Calculated properties

CuGaSe2 (space group P4/mmm) by DFT-PBEsol -> lattice constant a 3.714 Å, lattice constant c 5.192 Å, density 6.752 g/cm³, mean distance to the nearest neighbour 2.596 Å, mean distance from Se to its 6 nearest neighbours 2.616 Å [experiment: CuGaSe2 (chalcopyrite, I-42d): density 5.57 g/cm³ (298 K)]
NiPdSi₂ (space group P2₁/m), (001) surface plane, t_film = 5.8 Å by DFT (LDA) (remark: doubtful: the k-mesh, or the interpolation on it, may be too coarse) -> density of states within about 0.2 eV of the Fermi level 0.554 states/eV per atom
O₄SiZr (space group I4̄m2), (100) surface plane, t_film = 7.4 Å by DFT-PBE -> theoretical smallest direct gap 3.499 eV
IrO₄W (space group Cmmm) by DFT-PBE -> bulk modulus 263 GPa
ordered Sn₀.₁₂₅Ge₀.₈₇₅ (space group Pmm2) by DFT-PBE -> lattice constant a 4.151 Å, lattice constant b 8.314 Å, lattice constant c 5.884 Å
AlGaMgO₄ (space group R3m), (112̄0) surface plane, t_film = 6.3 Å by DFT-PBE -> mean distance to the nearest neighbour 1.867 Å, distance between the film's outermost nuclei 5.561 Å, shortest distance between two atoms 1.791 Å
BrNZr, S_Br center in a sheet, 25% S doping by DFT-PBE (remark: doubtful) -> work function 6.01 eV
Cd3Zn2S3Se2 (space group R3m), (11-20) surface, 8.1 Å film by SCAN -> ionization potential 6.16 eV
t-O₂Zr, (100) surface plane, t_film = 7.2 Å by DFT-r2SCAN -> mean distance to the nearest neighbour 2.016 Å, distance between the film's outermost nuclei 5.670 Å, shortest distance between two atoms 2.001 Å
Al₃GaIn₂P₆ (space group P31m) by WC -> theoretical band gap 1.44 eV
AsNiSe (space group P2₁3), (001) surface plane, t_film = 5.9 Å by DFT-r2SCAN (remark: doubtful: it includes the strain energy of another functional's geometry) -> surface energy 0.59 J/m²
Ru3Ir5 (space group Amm2), neutral Ru vacancy (site 2 of 3), 32-atom cell, Ir-rich by DFT-r2SCAN -> formation energy 1.66 eV